Simulation summary

[HSE06] MoWGe2Si2 (space group Amm2, orthorhombic): density of states within about 0.4 eV of the Fermi level = 0.086 states/eV per atom
[HSE12s] GaCu2AgSc4 (space group R-3m, rhombohedral), Li-for-Ag substitution, 1 of 4 replaced: density of states within about 0.4 eV of the Fermi level = 0.595 states/eV per atom